Ru2Al3 (I4/mmm), N trapped at a vacancy of Al, the lowest of the inequivalent Al sites, N next to 1 Al and 4 Ru, including the vacancy's formation, N taken from N2 gas, removed Al referred to the pure element by PBEsol on rescaled r²SCAN geometries (remark: not checked against measurements) → E_sol (no ZPE) 2.53 eV, energy of dissolution (r2SCAN ZPVE included) 2.54 eV
WC (#187), substitutional Ag on the C site, chemical-potential range limited by precipitation of the pure elements or by vacancies forming spontaneously, without other compounds as competing phases by PBEsol on r²SCAN geometries (remark: not checked against measurements) → solution energy of Ag under W-rich conditions, relative to bulk Ag 9.53 eV, solution energy of Ag under C-rich conditions, relative to bulk Ag 10.02 eV
TaC (#225), F bound to the Ta vacancy, F next to 5 Ta and 7 C, host C displaced off the lattice sites, including the vacancy's formation, F taken from F2 gas, removed Ta referred to the pure element by DFT (r2SCAN) (remark: not checked against measurements) → E_sol (no ZPE) 3.09 eV, ZPE-corrected solution energy 3.10 eV
B_i in amorphous TaN, optimized from starting points in the largest free-volume pockets, avg. over sites by PBEsol on r²SCAN geometries (remark: not checked against measurements; a learned potential made the glass) → solution energy referenced to bulk B 0.27 eV
TiSi₂ (#70), P at an interstitial site, minimum-energy position, for PH₃ decomposing to dissolved P and free H₂ by PBEsol on rescaled r²SCAN geometries (remark: not checked against measurements; a lower, broken-up form of the interstitial isn't counted) → E_sol (no ZPE) 2.17 eV, energy of dissolution (r2SCAN ZPVE included) 1.99 eV
threefold-coordinated (sp²) amorphous BN, one Ne atom, site of lowest insertion energy in one supercell, nearest atom of the unperturbed glass 3.02 Å from its center, tightest contact Ne–B 3.03 Å by PBE0-D3(BJ) on r²SCAN+rVV10 geometries (remark: not checked against measurements; the glass is a bond-switching model) → binding energy of the dissolved species in the host (free gas as zero, negative if bound) -0.09 eV
Ta₅N₆ (#193), substitutional Al on the N site by PBEsol on r²SCAN geometries (remark: not checked against measurements) → dissolution energy of Al with bulk Al and N₂ as reference states 2.95 eV
Ti (#194), N–vacancy complex, nitrogen uptake from NH₃ with H₂ evolution, at a site bordered by 6 Ti, counting the cost of creating the vacancy by PBEsol on rescaled r²SCAN geometries (remark: not checked against measurements; a site further from the vacancy may bind it more) → E_sol (no ZPE) -0.61 eV, energy of dissolution (r2SCAN ZPVE included) -1.02 eV
Ru_i in amorphous MgSiO₃, total charge +3, EF halfway between the band edges, sample mean over cells with the metal at each cell's lowest-energy site by r²SCAN+rVV10 on r²SCAN geometries (remark: not checked against measurements; a learned potential made the glass) → solution energy referenced to bulk Ru 4.95 eV, solution energy referenced to the isolated Ru atom -1.72 eV
an extra Ru atom in amorphous W2C, relaxed from the largest voids, mean over sites by DFT (r2SCAN) (remark: not checked against measurements; a learned potential made the glass; the glass settled further at some sites) → solution energy referenced to bulk Ru 0.56 eV
ZrN (#225), substitutional Al on the Zr site by DFT (r2SCAN) (remark: not checked against measurements) → Al impurity formation energy, referenced to bulk Al and bulk Zr 2.44 eV
Li_i in amorphous ZrO₂, total charge +1, EF halfway between the band edges, sample mean over cells with the metal at each cell's lowest-energy site by DFT (r2SCAN) (remark: not checked against measurements; a learned potential made the glass) → solution energy referenced to bulk Li -2.84 eV, solution energy referenced to the isolated Li atom -4.41 eV
WSi₂ (#139), substitutional Pt on the W site by RPBE on r²SCAN geometries (remark: not checked against measurements; may not be converged with the cell's size) → Pt impurity formation energy, referenced to bulk Pt and bulk W 1.81 eV
Ti2N (P42/mnm), Cu on N's site, rich limits set by the pure elements or spontaneous vacancies, ignoring other compounds by PBEsol on r²SCAN geometries (remark: not checked against measurements) → solution energy of Cu under Ti-rich conditions, relative to bulk Cu 2.99 eV, solution energy of Cu under N-rich conditions, relative to bulk Cu 7.40 eV
Si₂₈B₆P₄O₇₅ model of BPSG with three B and two P for every 14 Si, one H2 molecule, site of lowest insertion energy in one supercell, nearest atom of the unperturbed glass 2.98 Å from its center, tightest contact H–O 2.73 Å by r²SCAN on r²SCAN+rVV10 geometries (remark: not checked against measurements; the glass is a bond-switching model) → binding energy of the dissolved species in the host (free gas as zero, negative if bound) -0.03 eV
CuAl₂ (#140), substitutional Zn on the Al site by RPBE on r²SCAN geometries (remark: not checked against measurements) → Zn impurity formation energy, referenced to bulk Zn and bulk Al 0.34 eV